DFT results

According to PET-OMAD-S (machine-learned potential), lead cadmium tin sulfide (PbCdSnS3) (space group P3m1) has a shear modulus (Hill average) of 25.76 GPa, a Young's modulus (Hill average) of 67.95 GPa, an elastic constant C11 of 92.16 GPa, an elastic constant C12 of 47.04 GPa, an elastic constant C13 of 48.13 GPa and an elastic constant C33 of 92.21 GPa.
According to TM, GeO3Si (space group Pm-3m) has a formation energy of -1.9 eV per atom.
At the r2SCAN level, barium silver arsenide (BaAg2As2) (space group I4/mmm) (+1.6% [001] uniaxial strain) shows a reflectance at 589 nm of 37.77 %, a refractive index at 589 nm of 2.876, an extinction coefficient at 589 nm of 1.861, a refractive index at 193 nm of 1.390 and an extinction coefficient at 193 nm of 1.773.
According to HSE06, strontium magnesium telluride (Sr2MgTe3) (space group P-3m1) (P3m1 chemical order, 17% hetero-pairs) has an energy relative to the P-3m1 order with 33% unlike pairs of 5.294 meV/atom.
According to r2SCAN, In4Sb3Se (space group Cmmm) has a density of states within about 0.2 eV of the Fermi level of 0.486 states/eV per atom.
At the rVV10 level, C18H19F2FeN6O3S2 (space group Cc) (remark: doubtful: the run may have ended in a false, metastable or unconverged electronic or spin state) shows a shear modulus (Hill average) of 6.11 GPa, a Young's modulus (Hill average) of 16.42 GPa and a largest spin moment on one atom of 3.632 μB.
According to r2SCAN, As2Ga3N (space group I-4m2) has a lattice constant a of 3.755 Å, a lattice constant c of 15.67 Å, a density of 5.606 g/cm³, a mean distance to the nearest neighbour of 2.248 Å, a shortest distance from As to its first shell of neighbours of 2.389 Å and a longest distance from As to its first shell of neighbours of 2.395 Å.
At the HSE06 level, BaO6RuScSr (space group F-43m) (remark: not the ground state) shows a bulk modulus of 167 GPa.
At the PET-OMat-S (machine-learned potential) level, La2Ir4GeSi3 (space group P-4m2) (-2.4% biaxial strain in the (001) plane) shows an energy relative to the unstrained cell of 15.65 meV/atom and a mean in-plane stress, positive in tension of -5.813 GPa.
According to r2SCAN, moganite (silicon(IV) oxide) (space group C2/c) (-3% [100] uniaxial strain) has an energy relative to the unstrained cell of 3.572 meV/atom and a uniaxial stress, positive in tension of -2.679 GPa.
According to r2SCAN, C4CoHgN4Se4 (space group I-4) (remark: doubtful: it relaxed to a cell whose proportions differ from the given one's by over 8%) has a hole mass (harmonic mean over directions) of 2.938 m_e and a largest spin moment on one atom of 2.479 μB.
According to HLE16, CuMoO4 (cupric molybdate) (space group Cmcm) has a mean electron effective mass of 4.12 electron masses.